{"formula": "MoNTa", "sg": "P4/nmm", "case": "at the r2SCAN equilibrium geometry", "xc": "PBEsol + Boltzmann transport with a constant relaxation time", "remark": "the same calculation in r2SCAN missed its lab check on Hall coefficients for a constant mean free path; the lattice has imaginary phonons at 295 K in one or more functionals; so anisotropic that a polycrystal's value can lie far from the mean", "low-field ordinary Hall constant at 295 K for a field applied along the a direction (positive if hole-like) [×10⁻¹⁰ m³/C]": -1.01, "low-field ordinary Hall coefficient R_H at 295 K for B ∥ c [×10⁻¹⁰ m³/C]": -1.21, "direction-averaged ordinary low-field Hall coefficient R_H at 295 K (negative for electrons) [×10⁻¹⁰ m³/C]": -1.08}
{"formula": "Y-doped zinc-blende AlN (4.17% of cations replaced)", "case": "stress-free, Al46Y2N48 SQS supercell, one configuration", "xc": "r2SCAN", "remark": "not checked against measurements", "lattice parameter a [Å]": 4.407}
{"formula": "the reaction Co(iPr-dad)* → Co(CH3CH(CH3)NCHCNCH(CH3)CH3)* + H* on Si-terminated CoSi2(111)", "case": "iPr-dad: 1,4-diisopropyl-1,4-diazabutadiene", "xc": "harmonic transition-state theory on optB88-vdW//rev-vdW-DF2", "remark": "the same calculation in rev-vdW-DF2 missed its lab check on barriers; the barrier may be too low, as DFT didn't follow the whole path", "log10 of the forward rate coefficient in s⁻¹ at 200 °C": 2.4, "log10 of the forward rate coefficient in s⁻¹ at 300 °C": 4.4, "log10 of the forward rate coefficient in s⁻¹ at 400 °C": 5.7, "log10(k_rev/s⁻¹) at 300 °C, per site at unit coverages": 1.9}
{"formula": "neutral In atom interacting with a neutral Bi atom in vacuum", "case": "zero of energy at infinitely separated atoms, lowest electronic state obtained", "xc": "scalar-relativistic ωB97M-V", "remark": "not checked against measurements; lacks spin-orbit coupling, which matters here", "interaction potential at an internuclear distance of 1.2 Å [eV]": 146.8, "interaction potential at an internuclear distance of 1.3 Å [eV]": 94.83, "interaction potential at an internuclear distance of 1.4 Å [eV]": 61.69, "interaction potential at an internuclear distance of 1.5 Å [eV]": 40.29, "interaction potential at an internuclear distance of 1.6 Å [eV]": 26.31, "interaction potential at an internuclear distance of 1.8 Å [eV]": 10.91}
{"formula": "pristine (100) surface of TiN", "case": "(benzene)(1,3-cyclohexadiene)ruthenium adsorbed on a full inhibitor layer of acetic acid (bound by AcOH → C2H3O2* + ½ H2; 5.6 per nm²), less one molecule per cell,, lateral cell area: 1.78 nm²", "xc": "r2SCAN+rVV10", "remark": "not checked against measurements; its electronic state is in doubt", "ΔE_ads for the molecularly adsorbed state (negative = stable) [eV]": -1.13}
{"formula": "monoclinic HfO2", "sg": "P21/c", "case": "F–vacancy complex (F(O)–Va(O)), minimum-energy configuration at every charge state", "xc": "HSE06", "remark": "the pair may not be bound; its two charges lie on unlike sites or axes; not checked against measurements", "(2+/1+) defect level above the top of the valence band [eV]": 3.77, "pressure coefficient of ε(+2/+1) − E_V [meV/GPa]": -1, "rate of change with pressure of E_C − E_T for the (+2/+1) level [meV/GPa]": 1}
{"formula": "amorphous Al2O3 with 7.2 OH per nm²", "case": "reaction O-[C3H9Si]* + MoCp2H2 → O-MoH(C5H5)2* + [C3H9Si]H (MoCp2H2 = bis(cyclopentadienyl)dihydridomolybdenum) at a full inhibitor layer of (dimethylamino)trimethylsilane (bound by SiMe3(NMe2) + H* → SiC3H9* + C2H7N; 2.7 per nm²), 1.11 nm² cell, gas at 10 Pa", "xc": "transition-state theory on r2SCAN+rVV10", "remark": "not checked against measurements; from a constrained structure, not a true saddle; one patch of a glass that a learned potential made; the slab has a lower form; with estimated vibrations", "Arrhenius activation energy for reaction from the adsorbed state (250 °C) [eV]": 3.39, "log10 of the attempt frequency for reaction from the adsorbed state in s⁻¹ at 250 °C": 12.3, "base-10 logarithm of the unimolecular rate constant from the adsorbed state in s⁻¹ at 250 °C": -20.3, "log10 of the reverse rate constant in s⁻¹ at 250 °C": -3.5, "log10 of the reaction probability per impingement at T = 250 °C": -32.3}
{"formula": "the gas-phase reaction SnMe3(OH) → SnMe2(OH) + Me", "xc": "PBE0-D3(BJ)", "bond dissociation enthalpy, ΔH_298 [kJ mol⁻¹]": 278.5, "ΔS_rxn at 298 K and 1 bar [J/(mol K)]": 156}
{"formula": "O-deficient site (V_O) with added N close to the a-SiO2/a-InGaZnO4 interface", "case": "0.7 Å from interface 2 on the amorphous InGaZnO4 side", "xc": "HSE06", "remark": "one site in one model; the glass itself may hold the carrier; this method missed its lab check", "E(+1/-1) − E_V, with E_V of amorphous InGaZnO4 [eV]": 1.91}
{"formula": "reaction Pt(MeCp)* + H* → Pt* + MeCpH* on Pt(111)", "case": "MeCpH: 1-methylcyclopentadiene", "xc": "rev-vdW-DF2", "stretched Pt-C bond length in the TS geometry (bond breaking) [Å]": 2.23, "transition-state C–H distance for the bond being formed [Å]": 1.35, "modulus of the imaginary harmonic frequency of the transition structure on a rigid slab [cm^-1]": 411, "q_Bader(ads) at the TS [e]": 0.18, "ΔZPE‡ (forward) [eV]": 0.02}
{"formula": "isolated slab with 8 metal-atom layers built from bulk P21/c ZrO2 in the (011) orientation", "case": "2 O per face in a 38 Å² surface unit cell, each replaced with 2 F", "xc": "r2SCAN+rVV10", "remark": "not checked against measurements", "ECoN in cation layer 1 from the surface (mean of both sides)": 5.6, "ECoN in cation layer 2 from the surface (mean of both sides)": 6.7, "ECoN in cation layer 3 from the surface (mean of both sides)": 6.6, "ECoN in cation layer 4 from the surface (mean of both sides)": 6.7}
{"formula": "gallium zinc oxide (amorphous, 1 Ga per 1 Zn)", "case": "O atom (bonded to 1 Ga and 2 Zn; 3.69 Å from the defect) at an O vacancy holding two H (charge +2; as one H on metal and a hydroxyl; the missing O was bonded to 2 Ga and 1 Zn; nearest metals Ga at 1.7 Å, Ga at 2.1 Å, Zn at 2.2 Å, Zn at 3.3 Å and Zn at 3.5 Å)", "xc": "r2SCAN", "remark": "not checked against measurements; a learned potential made the glass; without the cell's charged background, about 0.2 eV higher per unit of positive charge; with the core hole its sign may differ", "initial-state chemical shift of the O 1s binding energy from its mean in the defect-free film [eV]": -0.28, "initial-state ΔBE(O 1s) vs. the same atom without the defect [eV]": 0.01}